DFT results

WC predicts that the (110) surface plane of B2 AuLu [Pm-3m, cubic] (10.0 Å film) has a density of states within about 0.2 eV of the Fermi level of 0.699 states/eV per atom.